Task: estimate the harmonic transition-state theory on rev-vdW-DF2 result for the Langmuir–Hinshelwood step cyclo[CH2CHCHCHCH2CHCHCH](a) + O(a) → cyclo[CCHCH2CHCHCHCH2CH](a) + OH(a) over Rh(111) (remark: this method missed its lab check on barriers).
Answer: common logarithm of the rate constant of the forward reaction in s⁻¹ per site, at 200 °C and unit coverages -1.9, common logarithm of the rate constant of the forward reaction in s⁻¹ per site, at 300 °C and unit coverages 0.8, common logarithm of the rate constant of the forward reaction in s⁻¹ per site, at 400 °C and unit coverages 2.6 and log₁₀(k_−1/s⁻¹), reverse step, per site with θ = 1 for each reacting adsorbate, T = 300 °C 3.1